Computed values

Task: estimate the RPBE result for BH3 on θ = 0.25 ML O (hcp hollows, 2×2) on Ru(0001) (molecularly adsorbed at 0.99 per nm²) (remark: at best metastable, as a reacted form is lower in r2SCAN+rVV10).
Answer: shortest bond from adsorbate B to surface Ru 2.19 Å